DFT results

Pb₄SnSeTe₄ (Imm2, orthorhombic) by DFT (PBE) → volume 33.8 Å³ per atom
ZrTe2 (P-3m1), sheet, 3 layers by DFT (LDA) → work function 5.16 eV
SrAg₂, (110) film, about 8 Å thick, with aluminum in place of the outermost silver by DFT (r2SCAN) → work function 3.29 eV
TlIn (R-3m) by DFT (PBE) → lattice constant a 3.458 Å, lattice constant c 16.97 Å, density 9.048 g/cm³, mean distance to the nearest neighbour 3.458 Å, shortest distance between two atoms 3.458 Å
TaMo₂N₃ (R32, rhombohedral) by MACE-MPA-0 (machine-learned potential) → volume 10.3 Å³ per atom
ZnO (P42/mnm), (110) surface, 5.9 Å film by DFT (PBEsol) → electron affinity 4.87 eV [experiment: ZnO (P63mc): electron affinity = 4.35 eV (approximate)]
KTiZr₂O₆ (Amm2, orthorhombic) by DFT (PBEsol) → largest spin moment on one atom 0.572 μB
SnGe4C (P3m1) by PET-MAD-S 1.6 (machine-learned potential) → shear modulus (Hill average) 33.71 GPa, Young's modulus (Hill average) 86.94 GPa, elastic constant C11 102.7 GPa, elastic constant C12 44.01 GPa, elastic constant C13 45.36 GPa, elastic constant C33 154.5 GPa
hexagonal close-packed thallium, neutral O interstitial (Oᵢ), biaxial ε_∥ = -1% on (0001), 36 atoms/cell by DFT (PBE) → largest shift of a host atom 0.082 Å
LaBiO2I2, sheet by TPSS (remark: doubtful) → electron affinity 4.81 eV
CdS (P63/mmc), (10-10) surface, 6.6 Å film by HSE06@PBE → theoretical smallest direct gap 1.554 eV [experiment: bulk CdS (wurtzite, P63mc): band gap = 2.45 eV]
RuNiAl₆(112̄0) slab (P6̄m2, hexagonal), 8.4 Å thick film by DFT (PBE) → density of states within about 0.2 eV of the Fermi level 0.337 states/eV per atom
CdHg₅S₆ (Pm, monoclinic) by DFT (PBE) → lattice constant a 7.321 Å, lattice constant b 4.232 Å, lattice constant c 10.36 Å, β of the conventional cell 90.05 °
Ga₂TeSe (P3m1, trigonal), sheet, layer count 3 by DFT (LDA) → cleavage energy 0.17 J/m²
P-gold(I) bromide, sheet, layer count 2 by revTPSS → mean electron mass 0.78 electron masses
zinc-blende magnesium selenide(110) slab (F4̄3m, cubic), 8.4 Å thick film by DFT (PBEsol) → ionization potential 6.33 eV